Relaxed structures from a DFT study of the etch step (*C)2Si(OH)2 + H2O(g) + H2O(g) → (*C)Si(OH)3 + *CH + H2O(g) (H2O breaking the Si-C back bond, with a second H2O as the proton's relay; once the site has reacted with 1 H2O) on 4H-SiC(0001), with one H on each top Si atom

They can include metastable forms, forms that only their symmetry keeps from distorting, and reference structures, such as a clean host or a free molecule. Many lattices were held, and may come from another functional. Learned potentials proposed many of the starting structures, and made any amorphous part.

A slab (48 C, 26 H, 2 O and 48 Si atoms), relaxed in r2SCAN+rVV10 with the first 36 atoms held:
124
Lattice="10.6518 0 0 -5.3259 9.2248 0 0 0 27.5" pbc="T T F"
H 0 0 6
H 5.326 0 6
H 2.663 1.537 6
H 7.989 1.537 6
H 0 3.075 6
H 5.326 3.075 6
H -2.663 4.612 6
H 2.663 4.612 6
H 0 6.15 6
H 5.326 6.15 6
H -2.663 7.687 6
H 2.663 7.687 6
C 0 0 7.098
C 5.326 0 7.098
C 2.663 1.537 7.098
C 7.989 1.537 7.098
C 0 3.075 7.098
C 5.326 3.075 7.098
C -2.663 4.612 7.098
C 2.663 4.612 7.098
C 0 6.15 7.098
C 5.326 6.15 7.098
C -2.663 7.687 7.098
C 2.663 7.687 7.098
Si 3.551 0 7.729
Si 8.877 0 7.729
Si 0.888 1.537 7.729
Si 6.214 1.537 7.729
Si -1.775 3.075 7.729
Si 3.551 3.075 7.729
Si 0.888 4.612 7.729
Si 6.213 4.612 7.729
Si -1.775 6.15 7.729
Si 3.551 6.15 7.729
Si -4.438 7.687 7.729
Si 0.888 7.687 7.729
C 3.553 0.005 9.599
C 8.873 0.003 9.617
C 0.887 1.543 9.617
C 6.216 1.535 9.62
C -1.777 3.079 9.626
C 3.563 3.077 9.618
C 0.889 4.609 9.62
C 6.218 4.612 9.621
C -1.777 6.145 9.621
C 3.546 6.15 9.599
C -4.439 7.689 9.607
C 0.88 7.678 9.618
Si -0.001 0.002 10.237
Si 2.67 1.539 10.232
Si 2.67 4.614 10.237
Si 5.316 6.151 10.223
Si -2.658 7.697 10.223
Si 2.658 7.683 10.232
Si -0.005 9.22 10.236
Si 7.987 1.543 10.258
Si -0.004 3.079 10.258
Si 5.341 3.074 10.26
Si -2.662 4.612 10.272
Si -0.006 6.136 10.26
C 0.001 0 12.114
C 2.677 1.54 12.104
C 2.677 4.615 12.112
C 5.302 6.155 12.086
C -2.655 7.711 12.086
C 2.654 7.676 12.104
C -0.009 9.215 12.112
C 7.988 1.545 12.153
C -0.005 3.08 12.153
C 5.353 3.072 12.16
C -2.673 4.63 12.185
C -0.011 6.125 12.159
Si 1.781 0.012 12.735
Si 1.797 3.075 12.728
Si -3.586 6.211 12.695
Si 4.425 7.689 12.735
Si 1.765 9.207 12.728
Si -0.881 1.528 12.768
Si 4.45 1.532 12.759
Si 4.452 4.611 12.759
Si 1.774 6.137 12.759
Si -0.893 7.675 12.759
Si 7.125 3.087 12.852
Si -0.91 4.597 12.852
C -3.654 6.33 14.537
C 1.787 0.025 14.618
C 4.469 1.516 14.648
C 1.851 3.061 14.59
C 1.778 6.114 14.648
C 4.411 7.691 14.618
C 1.751 9.153 14.59
C -0.869 1.507 14.664
C 4.474 4.599 14.653
H 7.527 5.405 14.699
C -0.893 7.65 14.653
C 7.154 3.017 14.81
C -0.863 4.536 14.809
Si 2.697 1.531 15.241
Si 2.652 7.655 15.24
Si -5.308 9.194 15.244
Si 7.989 1.384 15.258
Si 0.134 2.998 15.261
Si 5.34 3.056 15.318
Si 2.692 4.591 15.251
Si 0.009 6.127 15.317
Si 5.294 6.175 15.26
Si -2.668 7.727 15.261
Si 0.005 9.189 15.251
Si -2.358 4.086 15.904
H 7.972 1.106 16.717
H 2.676 1.548 16.73
H 0.383 2.877 16.72
H 2.667 4.562 16.741
H 5.225 6.232 16.739
H 2.649 7.682 16.73
H -2.682 7.819 16.739
H -5.296 9.172 16.736
H 0.043 9.196 16.741
H 5.234 3.052 16.803
O -3.044 5.286 16.815
H 0.066 6.216 16.803
H 9.214 2.434 17.318
O -1.889 3.277 17.271
H -2.923 5.077 17.749

A slab (48 C, 30 H, 4 O and 48 Si atoms), relaxed in r2SCAN+rVV10 with the first 36 atoms held:
130
Lattice="10.6518 0 0 -5.3259 9.2248 0 0 0 27.5" pbc="T T F"
H 0 0 6
H 5.326 0 6
H 2.663 1.537 6
H 7.989 1.537 6
H 0 3.075 6
H 5.326 3.075 6
H -2.663 4.612 6
H 2.663 4.612 6
H 0 6.15 6
H 5.326 6.15 6
H -2.663 7.687 6
H 2.663 7.687 6
C 0 0 7.098
C 5.326 0 7.098
C 2.663 1.537 7.098
C 7.989 1.537 7.098
C 0 3.075 7.098
C 5.326 3.075 7.098
C -2.663 4.612 7.098
C 2.663 4.612 7.098
C 0 6.15 7.098
C 5.326 6.15 7.098
C -2.663 7.687 7.098
C 2.663 7.687 7.098
Si 3.551 0 7.729
Si 8.877 0 7.729
Si 0.888 1.537 7.729
Si 6.214 1.537 7.729
Si -1.775 3.075 7.729
Si 3.551 3.075 7.729
Si 0.888 4.612 7.729
Si 6.213 4.612 7.729
Si -1.775 6.15 7.729
Si 3.551 6.15 7.729
Si -4.438 7.687 7.729
Si 0.888 7.687 7.729
C 3.551 0.001 9.601
C 8.871 0.005 9.614
C 0.885 1.544 9.613
C 6.214 1.535 9.62
C -1.779 3.081 9.628
C 3.564 3.076 9.615
C 0.89 4.61 9.62
C 6.219 4.612 9.624
C -1.777 6.144 9.624
C 3.55 6.151 9.603
C -4.438 7.688 9.61
C 0.881 7.677 9.616
Si -0.002 0.002 10.23
Si 2.667 1.54 10.226
Si 2.672 4.612 10.235
Si 5.32 6.149 10.232
Si -2.658 7.691 10.23
Si 2.659 7.685 10.228
Si -0.004 9.217 10.235
Si 7.985 1.545 10.257
Si -0.005 3.081 10.255
Si 5.341 3.075 10.262
Si -2.664 4.613 10.281
Si -0.007 6.137 10.262
C 10.651 -0.001 12.103
C 2.672 1.541 12.093
C 7.986 1.549 12.148
C -0.006 3.081 12.147
C 2.68 4.612 12.11
C 5.309 6.153 12.104
C -2.655 7.704 12.101
C 2.656 7.682 12.097
C -0.006 9.21 12.108
C 5.352 3.072 12.161
C 7.977 4.631 12.201
C -0.01 6.126 12.163
Si 1.779 0.012 12.725
Si 4.446 1.527 12.74
Si 9.768 1.527 12.75
Si 1.794 3.075 12.722
Si 1.782 6.14 12.743
Si -3.582 6.209 12.729
Si 4.426 7.692 12.728
Si 1.767 9.213 12.726
Si 4.451 4.607 12.771
Si -0.89 7.677 12.77
Si 7.122 3.086 12.873
Si -0.91 4.597 12.864
C 1.782 0.016 14.593
C -0.868 1.507 14.641
C 4.453 1.506 14.606
C 1.838 3.061 14.595
C 1.798 6.124 14.616
C -3.645 6.319 14.609
C 4.418 7.695 14.606
C 1.762 9.174 14.595
C 4.464 4.595 14.676
H 7.537 5.365 14.689
C -0.882 7.657 14.676
C 7.15 3.032 14.829
C -0.873 4.543 14.82
Si 8.002 1.429 15.243
Si 2.692 1.52 15.214
Si 0.097 3.009 15.197
Si 2.68 4.598 15.243
Si 2.657 7.665 15.223
Si -5.302 9.198 15.224
Si 0.009 9.21 15.232
Si 5.321 3.033 15.326
Si 0.039 6.127 15.29
Si 5.273 6.175 15.276
Si -2.653 7.744 15.308
Si -2.501 4.339 16.043
H 5.376 0.03 16.73
H 8.041 1.14 16.702
H 2.672 1.527 16.706
H 0.338 2.849 16.688
H 2.624 4.586 16.735
H 5.156 6.353 16.746
H 2.653 7.677 16.716
H -5.292 9.187 16.718
H 4.977 2.791 16.753
H 0.321 6.229 16.757
H -2.747 8.045 16.753
O 6.655 4.424 16.911
O -2.088 5.798 16.871
H -0.939 2.901 17.301
H -1.253 5.799 17.348
O -1.826 3.324 17.391
H 6.672 5.181 17.508
H 8.13 2.806 17.967
H 6.325 2.912 18.168
H 6.681 1.445 18.479
O 6.92 2.353 18.707

A slab (48 C, 30 H, 4 O and 48 Si atoms), relaxed in r2SCAN+rVV10 with the first 36 atoms held:
130
Lattice="10.6518 0 0 -5.3259 9.2248 0 0 0 27.5" pbc="T T F"
H 0 0 6
H 5.326 0 6
H 2.663 1.537 6
H 7.989 1.537 6
H 0 3.075 6
H 5.326 3.075 6
H -2.663 4.612 6
H 2.663 4.612 6
H 0 6.15 6
H 5.326 6.15 6
H -2.663 7.687 6
H 2.663 7.687 6
C 0 0 7.098
C 5.326 0 7.098
C 2.663 1.537 7.098
C 7.989 1.537 7.098
C 0 3.075 7.098
C 5.326 3.075 7.098
C -2.663 4.612 7.098
C 2.663 4.612 7.098
C 0 6.15 7.098
C 5.326 6.15 7.098
C -2.663 7.687 7.098
C 2.663 7.687 7.098
Si 3.551 0 7.729
Si 8.877 0 7.729
Si 0.888 1.537 7.729
Si 6.214 1.537 7.729
Si -1.775 3.075 7.729
Si 3.551 3.075 7.729
Si 0.888 4.612 7.729
Si 6.213 4.612 7.729
Si -1.775 6.15 7.729
Si 3.551 6.15 7.729
Si -4.438 7.687 7.729
Si 0.888 7.687 7.729
C 3.55 0.002 9.606
C 0.881 1.549 9.623
C 6.215 1.536 9.61
C -1.775 3.08 9.625
C 3.555 3.076 9.608
C 0.888 4.612 9.623
C 6.223 4.613 9.622
C -1.775 6.145 9.624
C 3.553 6.147 9.607
C -4.438 7.689 9.608
C 0.881 7.676 9.623
C 3.548 9.224 9.607
Si 5.326 0 10.233
Si 10.649 0.001 10.23
Si 2.664 1.542 10.23
Si 7.989 1.538 10.244
Si 5.332 3.075 10.245
Si 2.669 4.61 10.236
Si 5.328 6.149 10.235
Si -2.662 7.69 10.233
Si 2.664 7.683 10.231
Si -0.009 3.091 10.268
Si -2.656 4.611 10.278
Si -0.008 6.133 10.267
C 5.327 -0.001 12.106
C 2.666 1.543 12.102
C 7.993 1.536 12.114
C 5.331 3.076 12.116
C 2.672 4.61 12.114
C 5.325 6.152 12.108
C -2.662 7.695 12.108
C 2.664 7.678 12.103
C 5.325 9.224 12.103
C -0.013 3.099 12.186
C 7.983 4.614 12.189
C -0.011 6.124 12.186
Si 1.774 0.012 12.721
Si 4.444 1.541 12.743
Si 9.762 1.529 12.742
Si 1.79 3.076 12.749
Si 4.452 4.608 12.746
Si 1.792 6.141 12.746
Si -0.887 7.694 12.74
Si 4.44 7.685 12.735
Si 1.779 9.215 12.73
Si 7.094 3.059 12.835
Si -3.561 6.167 12.756
Si -0.937 4.609 12.899
C 1.771 0.024 14.603
C -0.876 1.516 14.617
C 4.433 1.518 14.626
C 7.063 2.955 14.642
C 1.837 3.057 14.625
C 4.466 4.602 14.64
C 1.841 6.137 14.624
C -3.582 6.248 14.632
C -0.872 7.692 14.619
C 4.451 7.684 14.623
C 1.788 9.161 14.612
H 7.554 5.318 14.948
Si 7.971 1.507 15.139
C -0.771 4.604 15.103
Si 5.349 0.009 15.227
Si 2.691 1.521 15.241
Si 5.372 3.046 15.212
Si 2.7 4.595 15.243
Si 5.325 6.151 15.247
Si -2.649 7.745 15.186
Si 2.7 7.675 15.238
Si -5.317 9.21 15.231
Si 0.114 2.958 15.292
Si 0.118 6.244 15.273
H 8.005 1.249 16.648
H 5.352 0.01 16.721
H 2.67 1.508 16.732
H 0.22 2.624 16.737
H 5.22 3.004 16.716
H 2.676 4.604 16.74
H 5.283 6.158 16.744
H 0.23 6.621 16.719
H 2.702 7.666 16.732
H -2.62 7.957 16.68
H -5.305 9.198 16.723
Si -1.426 4.612 16.91
H 8.284 2.389 17.172
H -2.472 6.638 17.249
O -2.557 5.681 17.41
O 8.39 3.292 17.608
H 0.497 5.271 17.894
O -0.191 4.608 17.986
H 7.463 3.576 18.121
H 5.618 3.794 18.147
H 6.524 5.011 18.446
O 6.354 4.089 18.714

A slab (48 C, 30 H, 4 O and 48 Si atoms), relaxed in r2SCAN+rVV10 with the first 36 atoms held:
130
Lattice="10.6518 0 0 -5.3259 9.2248 0 0 0 27.5" pbc="T T F"
H 0 0 6
H 5.326 0 6
H 2.663 1.537 6
H 7.989 1.537 6
H 0 3.075 6
H 5.326 3.075 6
H -2.663 4.612 6
H 2.663 4.612 6
H 0 6.15 6
H 5.326 6.15 6
H -2.663 7.687 6
H 2.663 7.687 6
C 0 0 7.098
C 5.326 0 7.098
C 2.663 1.537 7.098
C 7.989 1.537 7.098
C 0 3.075 7.098
C 5.326 3.075 7.098
C -2.663 4.612 7.098
C 2.663 4.612 7.098
C 0 6.15 7.098
C 5.326 6.15 7.098
C -2.663 7.687 7.098
C 2.663 7.687 7.098
Si 3.551 0 7.729
Si 8.877 0 7.729
Si 0.888 1.537 7.729
Si 6.214 1.537 7.729
Si -1.775 3.075 7.729
Si 3.551 3.075 7.729
Si 0.888 4.612 7.729
Si 6.213 4.612 7.729
Si -1.775 6.15 7.729
Si 3.551 6.15 7.729
Si -4.438 7.687 7.729
Si 0.888 7.687 7.729
C 3.55 0.001 9.606
C 8.874 -0.001 9.607
C 0.881 1.549 9.623
C 6.215 1.537 9.61
C -1.776 3.08 9.625
C 3.555 3.076 9.607
C 0.888 4.612 9.623
C 6.223 4.613 9.622
C -1.775 6.146 9.624
C 3.553 6.147 9.607
C -4.438 7.689 9.608
C 0.881 7.676 9.623
Si 5.326 0 10.233
Si 10.648 0.001 10.23
Si 2.665 1.541 10.23
Si 7.988 1.538 10.244
Si 5.332 3.075 10.245
Si 2.67 4.61 10.236
Si 5.328 6.149 10.235
Si -2.663 7.689 10.234
Si 2.664 7.683 10.23
Si -0.01 3.091 10.268
Si -2.656 4.612 10.279
Si -0.009 6.133 10.267
C 5.327 -0.001 12.106
C 2.666 1.542 12.102
C 7.993 1.536 12.115
C 5.331 3.077 12.116
C 2.672 4.61 12.114
C 5.326 6.152 12.11
C -2.662 7.694 12.108
C 2.665 7.679 12.103
C 5.325 9.224 12.103
C -0.013 3.098 12.186
C 7.983 4.614 12.191
C -0.012 6.125 12.186
Si 1.774 0.01 12.722
Si 4.445 1.54 12.743
Si 9.761 1.528 12.742
Si 1.79 3.074 12.745
Si 4.451 4.608 12.747
Si 1.791 6.143 12.745
Si -0.888 7.695 12.741
Si 4.44 7.685 12.735
Si 1.778 9.215 12.73
Si 7.094 3.059 12.836
Si -3.56 6.167 12.759
Si -0.936 4.61 12.9
C 1.771 0.022 14.603
C 4.433 1.517 14.626
C 9.775 1.516 14.619
C 7.062 2.955 14.642
C 1.837 3.055 14.622
C 4.465 4.602 14.644
C 1.84 6.138 14.621
C -3.581 6.247 14.637
C -0.873 7.693 14.618
C 4.452 7.685 14.624
C 1.788 9.161 14.612
H 7.555 5.318 14.954
Si 7.969 1.506 15.142
C -0.766 4.606 15.103
Si 5.348 0.008 15.228
Si 2.691 1.519 15.238
Si 5.371 3.045 15.213
Si 2.695 4.596 15.232
Si 5.325 6.153 15.248
Si -2.648 7.745 15.197
Si 2.701 7.674 15.239
Si -5.315 9.209 15.232
Si 0.112 2.959 15.28
Si 0.12 6.252 15.283
H 5.352 0.011 16.722
H 8.005 1.249 16.65
H 2.67 1.512 16.73
H 0.222 2.636 16.733
H 5.218 3.001 16.716
H 2.653 4.599 16.736
H 5.282 6.16 16.746
H 0.234 6.608 16.727
H 2.705 7.665 16.732
H -2.617 7.969 16.685
H -5.304 9.203 16.724
Si -1.409 4.61 16.912
H 8.255 2.402 17.176
H -2.362 6.65 17.333
O -2.515 5.696 17.428
O 8.351 3.312 17.594
H 0.728 4.684 17.723
O -0.191 4.653 18
H 7.428 3.609 18.096
H 5.583 3.858 18.127
H 6.506 5.06 18.439
O 6.323 4.138 18.696

A slab (48 C, 30 H, 4 O and 48 Si atoms), relaxed in r2SCAN+rVV10 with the first 36 atoms held:
130
Lattice="10.6518 0 0 -5.3259 9.2248 0 0 0 27.5" pbc="T T F"
H 0 0 6
H 5.326 0 6
H 2.663 1.537 6
H 7.989 1.537 6
H 0 3.075 6
H 5.326 3.075 6
H -2.663 4.612 6
H 2.663 4.612 6
H 0 6.15 6
H 5.326 6.15 6
H -2.663 7.687 6
H 2.663 7.687 6
C 0 0 7.098
C 5.326 0 7.098
C 2.663 1.537 7.098
C 7.989 1.537 7.098
C 0 3.075 7.098
C 5.326 3.075 7.098
C -2.663 4.612 7.098
C 2.663 4.612 7.098
C 0 6.15 7.098
C 5.326 6.15 7.098
C -2.663 7.687 7.098
C 2.663 7.687 7.098
Si 3.551 0 7.729
Si 8.877 0 7.729
Si 0.888 1.537 7.729
Si 6.214 1.537 7.729
Si -1.775 3.075 7.729
Si 3.551 3.075 7.729
Si 0.888 4.612 7.729
Si 6.213 4.612 7.729
Si -1.775 6.15 7.729
Si 3.551 6.15 7.729
Si -4.438 7.687 7.729
Si 0.888 7.687 7.729
C 3.549 0.001 9.604
C 8.874 -0.001 9.605
C 0.882 1.55 9.622
C 6.214 1.534 9.609
C -1.776 3.08 9.628
C 3.555 3.077 9.606
C 0.888 4.612 9.624
C 6.224 4.612 9.625
C -1.776 6.145 9.628
C 3.554 6.148 9.605
C -4.438 7.69 9.608
C 0.881 7.675 9.622
Si -0.003 0.003 10.232
Si 2.665 1.542 10.229
Si 7.989 1.535 10.237
Si 5.33 3.073 10.239
Si 2.67 4.612 10.235
Si 5.328 6.151 10.236
Si -2.663 7.691 10.235
Si 2.664 7.683 10.228
Si -0.004 9.221 10.232
Si -0.008 3.091 10.274
Si -2.655 4.612 10.284
Si -0.009 6.134 10.274
C -0.003 0.005 12.102
C 2.669 1.545 12.097
C 7.988 1.529 12.109
C 5.33 3.07 12.115
C 2.676 4.612 12.11
C 5.327 6.154 12.109
C -2.663 7.698 12.104
C 2.667 7.679 12.096
C -0.004 9.219 12.104
C -0.012 3.098 12.189
C 7.985 4.613 12.213
C -0.013 6.127 12.19
Si 1.775 0.017 12.724
Si 4.442 1.534 12.739
Si 1.795 3.078 12.746
Si 4.453 4.612 12.748
Si 1.794 6.145 12.744
Si 4.441 7.691 12.734
Si 1.773 9.206 12.721
Si 9.759 1.53 12.755
Si 7.093 3.046 12.776
Si -3.562 6.184 12.767
Si -0.896 7.693 12.758
Si -0.918 4.611 12.929
C 1.781 0.049 14.588
C 4.458 1.522 14.626
C 9.77 1.526 14.631
C 1.855 3.068 14.616
C 4.474 4.611 14.641
C 1.85 6.153 14.616
C -3.596 6.297 14.635
C -0.887 7.695 14.637
C 4.454 7.702 14.62
C 1.777 9.171 14.586
C 7.064 2.932 14.656
H 7.634 3.781 15.024
H -3.031 5.45 15.005
C -0.748 4.606 15.056
Si 2.7 1.531 15.235
Si 2.699 4.611 15.245
Si 2.699 7.689 15.228
Si -5.298 9.224 15.23
Si 0.024 9.221 15.236
Si 7.997 1.435 15.255
Si 0.133 2.966 15.283
Si 5.32 3.054 15.266
Si 5.32 6.172 15.255
Si 0.125 6.252 15.277
Si -2.662 7.777 15.28
H 5.378 0.017 16.726
H 7.979 1.129 16.704
H 2.694 1.527 16.724
H 0.279 2.636 16.724
H 2.688 4.616 16.737
H 5.268 6.179 16.746
H 0.275 6.599 16.717
H 2.693 7.693 16.719
H -2.686 8.076 16.725
H -5.285 9.206 16.721
H 5.271 3.06 16.759
Si -1.39 4.598 16.902
O -2.37 5.844 17.184
O 8.391 3.284 17.368
H 8.892 2.581 17.794
H -3.074 5.685 17.86
O -0.133 4.565 17.959
H 0.277 5.409 18.164
H 6.767 3.969 18.5
H 5.546 4.896 18.579
O 6.461 4.813 18.869

A slab (48 C, 30 H, 4 O and 48 Si atoms), relaxed in r2SCAN+rVV10 with the first 36 atoms held:
130
Lattice="10.6518 0 0 -5.3259 9.2248 0 0 0 27.5" pbc="T T F"
H 0 0 6
H 5.326 0 6
H 2.663 1.537 6
H 7.989 1.537 6
H 0 3.075 6
H 5.326 3.075 6
H -2.663 4.612 6
H 2.663 4.612 6
H 0 6.15 6
H 5.326 6.15 6
H -2.663 7.687 6
H 2.663 7.687 6
C 0 0 7.098
C 5.326 0 7.098
C 2.663 1.537 7.098
C 7.989 1.537 7.098
C 0 3.075 7.098
C 5.326 3.075 7.098
C -2.663 4.612 7.098
C 2.663 4.612 7.098
C 0 6.15 7.098
C 5.326 6.15 7.098
C -2.663 7.687 7.098
C 2.663 7.687 7.098
Si 3.551 0 7.729
Si 8.877 0 7.729
Si 0.888 1.537 7.729
Si 6.214 1.537 7.729
Si -1.775 3.075 7.729
Si 3.551 3.075 7.729
Si 0.888 4.612 7.729
Si 6.213 4.612 7.729
Si -1.775 6.15 7.729
Si 3.551 6.15 7.729
Si -4.438 7.687 7.729
Si 0.888 7.687 7.729
C 3.553 0.005 9.599
C 8.874 0.002 9.617
C 0.886 1.543 9.618
C 6.217 1.535 9.619
C -1.778 3.079 9.626
C 3.561 3.077 9.617
C 0.888 4.608 9.621
C 6.218 4.612 9.621
C -1.777 6.146 9.622
C 3.546 6.15 9.599
C -4.439 7.69 9.608
C 0.88 7.678 9.618
Si -0.001 0.003 10.24
Si 2.668 1.539 10.232
Si 2.668 4.614 10.236
Si 5.317 6.151 10.223
Si -2.659 7.697 10.223
Si 2.659 7.682 10.232
Si -0.004 9.22 10.235
Si 7.99 1.542 10.258
Si -0.006 3.078 10.262
Si 5.34 3.074 10.257
Si -2.662 4.612 10.273
Si -0.006 6.136 10.26
C 0.001 0.001 12.119
C 2.674 1.54 12.104
C 2.675 4.615 12.112
C 5.303 6.157 12.087
C -2.655 7.711 12.089
C 2.654 7.676 12.105
C -0.007 9.215 12.111
C 7.992 1.542 12.151
C -0.007 3.078 12.158
C 5.351 3.072 12.153
C -2.673 4.629 12.186
C -0.011 6.124 12.16
Si 1.78 0.012 12.739
Si 1.793 3.076 12.731
Si -3.585 6.21 12.697
Si 4.426 7.69 12.737
Si 1.769 9.209 12.729
Si -0.882 1.527 12.786
Si 4.448 1.532 12.75
Si 7.123 3.08 12.844
Si 4.451 4.613 12.754
Si 1.774 6.137 12.758
Si -0.891 7.675 12.755
Si -0.909 4.596 12.857
C -3.653 6.334 14.544
C 1.786 0.026 14.627
C 4.466 1.517 14.643
C 1.842 3.063 14.588
C 4.472 4.603 14.647
C -0.891 7.653 14.649
C 4.412 7.69 14.617
C 1.758 9.16 14.589
C -0.869 1.505 14.688
H -3.112 5.412 14.699
C 1.777 6.114 14.65
C 7.146 3.009 14.781
C -0.87 4.543 14.818
Si 2.694 1.539 15.229
Si 2.69 4.588 15.245
Si 2.652 7.658 15.237
Si 0.011 9.19 15.222
Si 7.991 1.396 15.3
Si 0.13 2.994 15.317
Si 5.342 3.061 15.287
Si 0.009 6.129 15.317
Si 5.292 6.176 15.265
Si -2.664 7.731 15.259
Si 5.34 9.193 15.259
Si 8.261 4.098 15.869
H 7.866 1.079 16.744
H 2.697 1.557 16.726
H 0.483 2.9 16.747
H 2.677 4.555 16.737
H 5.193 6.243 16.742
H 2.647 7.684 16.728
H -2.665 7.782 16.743
H 5.366 9.143 16.748
H 0.041 9.182 16.723
H 5.238 3.061 16.775
O 7.466 5.174 16.841
H 0.063 6.231 16.804
O -1.748 3.14 17.043
H 7.386 4.842 17.748
H 8.328 2.985 17.822
H 5.209 0.9 18.312
H 4.234 2.014 18.648
O 5.025 1.574 18.983
H 6.351 2.676 19.036
O 7.137 3.276 19.071
H 7.451 3.243 19.979

A slab (48 C, 30 H, 4 O and 48 Si atoms), relaxed in r2SCAN+rVV10 with the first 36 atoms held:
130
Lattice="10.6518 0 0 -5.3259 9.2248 0 0 0 27.5" pbc="T T F"
H 0 0 6
H 5.326 0 6
H 2.663 1.537 6
H 7.989 1.537 6
H 0 3.075 6
H 5.326 3.075 6
H -2.663 4.612 6
H 2.663 4.612 6
H 0 6.15 6
H 5.326 6.15 6
H -2.663 7.687 6
H 2.663 7.687 6
C 0 0 7.098
C 5.326 0 7.098
C 2.663 1.537 7.098
C 7.989 1.537 7.098
C 0 3.075 7.098
C 5.326 3.075 7.098
C -2.663 4.612 7.098
C 2.663 4.612 7.098
C 0 6.15 7.098
C 5.326 6.15 7.098
C -2.663 7.687 7.098
C 2.663 7.687 7.098
Si 3.551 0 7.729
Si 8.877 0 7.729
Si 0.888 1.537 7.729
Si 6.214 1.537 7.729
Si -1.775 3.075 7.729
Si 3.551 3.075 7.729
Si 0.888 4.612 7.729
Si 6.213 4.612 7.729
Si -1.775 6.15 7.729
Si 3.551 6.15 7.729
Si -4.438 7.687 7.729
Si 0.888 7.687 7.729
C 3.552 0.005 9.598
C 8.873 0.003 9.618
C 0.887 1.543 9.618
C 6.217 1.535 9.62
C -1.777 3.078 9.627
C 3.563 3.077 9.618
C 0.888 4.608 9.62
C 6.218 4.612 9.622
C -1.777 6.145 9.622
C 3.546 6.15 9.598
C -4.439 7.689 9.607
C 0.88 7.678 9.617
Si -0.001 0.002 10.238
Si 2.669 1.539 10.232
Si 2.669 4.613 10.237
Si 5.315 6.151 10.222
Si -2.658 7.697 10.222
Si 2.659 7.682 10.231
Si -0.005 9.22 10.236
Si 7.989 1.543 10.261
Si -0.004 3.078 10.261
Si 5.341 3.073 10.261
Si -2.662 4.611 10.273
Si -0.006 6.136 10.26
C 0 -0.001 12.116
C 2.676 1.541 12.104
C 2.676 4.613 12.113
C 5.301 6.155 12.086
C -2.654 7.711 12.085
C 2.655 7.676 12.102
C -0.009 9.214 12.111
C 7.99 1.544 12.156
C -0.006 3.078 12.155
C 5.355 3.071 12.161
C -2.673 4.629 12.186
C -0.011 6.125 12.158
Si 1.781 0.012 12.736
Si 1.794 3.074 12.732
Si -3.586 6.213 12.691
Si 4.425 7.688 12.737
Si 1.765 9.206 12.726
Si -0.88 1.526 12.777
Si 4.449 1.532 12.756
Si 4.451 4.611 12.758
Si 1.774 6.137 12.757
Si -0.893 7.675 12.759
Si 7.127 3.085 12.855
Si -0.908 4.597 12.852
C -3.656 6.335 14.532
C 1.787 0.024 14.617
C 4.467 1.517 14.646
C 1.842 3.06 14.594
C 1.778 6.113 14.645
C 4.412 7.689 14.622
C 1.752 9.154 14.582
C -0.866 1.503 14.676
C 4.472 4.599 14.652
H -3.121 5.411 14.684
C -0.893 7.652 14.656
C 7.155 3.014 14.819
C -0.863 4.541 14.805
Si 2.694 1.532 15.238
Si 2.688 4.59 15.248
Si 2.649 7.656 15.238
Si 0.009 9.191 15.242
Si 7.998 1.377 15.277
Si 0.123 2.998 15.285
Si 5.338 3.056 15.309
Si 0.011 6.128 15.313
Si 5.296 6.173 15.259
Si -2.669 7.729 15.264
Si -5.305 9.193 15.254
Si -2.375 4.123 15.883
H 7.929 1.029 16.714
H 2.68 1.547 16.729
H 0.421 2.925 16.737
H 2.668 4.566 16.74
H 5.246 6.215 16.741
H 2.639 7.68 16.728
H -2.686 7.834 16.741
H -5.282 9.157 16.743
H 0.05 9.208 16.737
H 5.227 3.053 16.799
O -2.964 5.319 16.823
H 0.075 6.211 16.8
O 8.763 3.095 17.116
H -1.304 3.511 17.76
H 7.588 5.101 17.787
H 7.465 2.056 18.287
H 6.048 1.689 18.732
O 6.874 2.058 19.06
H 7.067 3.756 19.394
O 7.432 4.671 19.381
H 6.838 5.213 19.906
